Computed values

Formula; Case; Method; Remark; Result
surface step N2H4* + F* → NH2NH* + HF* on an Mo(110) slab carrying 7.1 preadsorbed F atoms per nm²; 1.12 nm² cell; rev-vdW-DF2; "this method missed its lab check on clean surfaces' barriers; the layer rearranges into a higher form than its reference, and a lower one may exist"; "activation energy Ea (reference: reactants adsorbed separately) 0.77 eV; ΔETS relative to the clean surface (gas-phase reference for both) 0.20 eV"
reaction Ru(tmm)(CO)3* + O* → Ru(CH2C(CH)CH2)(CO)3* + OH* on Ru(0001) precovered with 10.1 O per nm²; 1.59 nm² cell, tmm: trimethylenemethane; rev-vdW-DF2; this method missed its lab check on clean surfaces' barriers; activation energy Ea (reference: reactants adsorbed separately) 1.61 eV
the reaction CH2C(O)O* + O* → CHC(O)O* + OH* on Rh(111); -; optB88-vdW//rev-vdW-DF2; the same calculation in rev-vdW-DF2 missed its lab check; activation energy Ea (reference: reactants adsorbed separately) 1.75 eV
reaction Ir(Me-amd)(CO)2* + O* → Ir(CO)2* + CH3NC(CH3)(O)NCH3* on Ir(111); Me-amd: N,N'-dimethylacetamidinate; RPBE//rev-vdW-DF2; "only an estimate, as no saddle converged; further bonds break past the saddle"; activation energy Ea (reference: reactants adsorbed separately) 1.86 eV
step H2O* + Br* → HBr* + OH* on the Si-terminated (112) facet of the tetragonal phase of MoSi2; -; rev-vdW-DF2; "this method missed its lab check; a lower minimum lies just before the saddle; the top lies below the separated reactants or products"; activation energy Ea (reference: reactants adsorbed separately) 0.25 eV
surface reaction NbI* + H* → Nb* + HI* on the Si-terminated NbSi2(10-12) surface; -; rev-vdW-DF2; this method missed its lab check; activation energy Ea (reference: reactants adsorbed separately) 2.51 eV